Computed values

rhombohedral AuRhS2 [R-3m] by WC => mh* (harmonic average over directions) 0.881 m_0
trigonal Pb2SnS2Te [P3m1] by HLE17 => mh* (harmonic average over directions) 0.235 m_0
orthorhombic PbCd2Se3 [Imm2] by MS1 (remark: doubtful) => mh* (harmonic average over directions) 1.002 m_0
BaInSiH [P3m1] by GGA-PBEsol (remark: doubtful: two programs disagree under PBEsol) => mh* (harmonic average over directions) 0.509 m_0
monoclinic LuYO3 [P2_1/m] by N12 (remark: doubtful) => mh* (harmonic average over directions) 1.494 m_0
rhombohedral CsNCO [R3m] by r²SCAN (remark: doubtful) => mh* (harmonic average over directions) 3.051 m_0
trigonal ordered Mg0.5Hg0.5Te [P3m1] by SG4 => mh* (harmonic average over directions) 0.127 m_0, Voigt–Reuss–Hill shear modulus 11.54 GPa, polycrystalline Young's modulus (Hill) 31.48 GPa, c11 56.23 GPa, c12 33.76 GPa
orthorhombic KNa2AuSe2 [Pnnm] by N12 (remark: doubtful) => mh* (harmonic average over directions) 1.371 m_0
orthorhombic Mg3HfTi2Ir3Ga3 [Imm2] by GGA-PBEsol (remark: doubtful) => mh* (harmonic average over directions) 0.648 m_0
cubic Ba2AlTaO6 [Fm-3m] by r²SCAN (remark: doubtful) => mh* (harmonic average over directions) 1.229 m_0
monoclinic ordered Cd0.5Zn0.5SiSbP [C2] by r²SCAN => mh* (harmonic average over directions) 0.196 m_0, energy of mixing ΔE_mix (reference states: CdZnSi2P4 and CdZnSi2Sb4, both in space group I-4) 68.19 meV atom⁻¹
orthorhombic ordered Zn0.75Hg0.25S0.75Se0.25 [Amm2] by r²SCAN => mh* (harmonic average over directions) 0.319 m_0, maximum zone-centre vibrational frequency of the computational cell 321.5 cm^-1